First-principles data

NiAgP [P4/nmm, tetragonal] / DFT (r2SCAN) / resistivity times mean free path, ρλ (along c) 11.24 10⁻¹⁶ Ω m²
Al₂Zr₃Sc [P4̄m2, tetragonal] / DFT (r2SCAN) / resistivity times mean free path, ρλ (along c) 27.64 10⁻¹⁶ Ω m²
PtV₄ [R3̄m, rhombohedral] / DFT (PBEsol) / resistivity times mean free path, ρλ (along c) 7.589 10⁻¹⁶ Ω m² / Poisson's ratio (Hill average) 0.327 / longitudinal speed of sound in a polycrystal 5.893 km/s / transverse speed of sound in a polycrystal 2.985 km/s / elastic Debye temperature 421.4 K
AlSc₂CaO [P4/mmm, tetragonal] / DFT (r2SCAN) / resistivity times mean free path, ρλ (along c) 26.61 10⁻¹⁶ Ω m²
Sc₂S [P6₃/mmc, hexagonal], constrained to the Sc₂Se lattice / DFT (r2SCAN) / resistivity times mean free path, ρλ (along c) 8.007 10⁻¹⁶ Ω m²
RhTa₂ [I4/mcm, tetragonal] / DFT (r2SCAN) / resistivity times mean free path, ρλ (along c) 13.02 10⁻¹⁶ Ω m²
PdAlSrGe₂ [I4̄m2, tetragonal] / DFT (r2SCAN) / resistivity times mean free path, ρλ (along c) 29.89 10⁻¹⁶ Ω m²
NiTaP [P6̄m2, hexagonal] / DFT (PBEsol) / resistivity times mean free path, ρλ (along c) 55.51 10⁻¹⁶ Ω m² / Poisson's ratio (Hill average) 0.293 / longitudinal speed of sound in a polycrystal 5.918 km/s / transverse speed of sound in a polycrystal 3.203 km/s / elastic Debye temperature 452.0 K
AlZn₂La₃ [P4/mmm, tetragonal] / DFT (r2SCAN) / resistivity times mean free path, ρλ (along c) 14.25 10⁻¹⁶ Ω m²
Mo₄RuNb [P3m1, trigonal] / DFT (r2SCAN) / resistivity times mean free path, ρλ (along c) 10.15 10⁻¹⁶ Ω m²
SnZnCa [P6₃/mmc, hexagonal] / DFT (PBEsol) / resistivity times mean free path, ρλ (along c) 42.37 10⁻¹⁶ Ω m²
Co₂LaB₂ [I4/mmm, tetragonal] / DFT (PBEsol) / resistivity times mean free path, ρλ (along c) 10.77 10⁻¹⁶ Ω m²